First-principles data

Ag2Au2TeSe [Cmm2] | optB88-vdW | formation energy from the elements: 0.08 eV/atom
Ta2Au [I4/mcm] | PET-OMat-S (machine-learned potential) | formation energy from the elements: 0.12 eV/atom
Ca2HfSb4Zr [P2/m] | DFT (PBEsol) | formation energy from the elements: -0.80 eV/atom
GaLuO3 [Imma] | HSE06 hybrid DFT | formation energy from the elements: -2.77 eV/atom